DFT results

| formula | space group | theory | remark | ΔE$_{mix}$ vs. Imm2 Al$_5$PAs$_4$ and Imm2 Al$_5$PSb$_4$ [meV/atom] |
|---|---|---|---|---|
| Al5PSb2As2 | Cm | SCAN | doubtful: it includes the strain energy of another functional's geometry | 21.47 |